Computed values

Au3 Ga4 Rh1 Y2 (P-4m2, no. 115) by r2SCAN → interband imaginary permittivity ε″ at 0.5 eV 72, interband imaginary permittivity ε″ at 0.75 eV 37, interband imaginary permittivity ε″ at 1 eV 30, interband imaginary permittivity ε″ at 1.25 eV 23, interband imaginary permittivity ε″ at 1.5 eV 20, interband imaginary permittivity ε″ at 2 eV 15
Bi4 Sb3 Te1 (Pm, no. 6) by r2SCAN+rVV10 → bulk resistivity times mean free path along the axis where the product is largest 23.8 ×10⁻¹⁶ Ω m²
ordered NpOI0.5Br0.5 (P4mm, no. 99) by r2SCAN+rVV10 shifted to the HSE06 gap → ordinary-ray index of refraction at a wavelength of 589 nm 2.43, refractive index at 589 nm for light polarized along c 2.24
Hg1 O6 Pu1 Rb2 (C2/m, no. 12) by HSE06 → theoretical direct band gap 0.18 eV
Ga2 Ir1 Mg8 (C2/m, no. 12) by r2SCAN → elastic tensor component C11 99.3 GPa, elastic tensor component C12 16.5 GPa, elastic tensor component C13 28.8 GPa, elastic tensor component C22 118 GPa, elastic tensor component C23 37.4 GPa, elastic tensor component C33 102 GPa
Ag1 Au2 Zr1 (Pmmn, no. 59) by r2SCAN → Bader partial charge averaged over Zr sites 1.83 e, Bader partial charge averaged over Ag sites -0.11 e, Bader partial charge averaged over Au sites -0.86 e
Ag5 Ga8 Zn1 (I-4, no. 82) by r2SCAN → PDOS(EF) of silver 4d orbitals per eV per atom of Ag 0.062, PDOS(EF) of zinc 3d orbitals per eV per atom of Zn 0.015, PDOS(EF) of gallium 4s orbitals per eV per atom of Ga 0.11, PDOS(EF) of gallium 4p orbitals per eV per atom of Ga 0.38
Rh2 Si3 Y3 (Cmcm, no. 63) by r2SCAN → elastic tensor component C11 209 GPa, elastic tensor component C12 87.6 GPa, elastic tensor component C13 72.6 GPa, elastic tensor component C22 182 GPa, elastic tensor component C23 63.6 GPa, elastic tensor component C33 202 GPa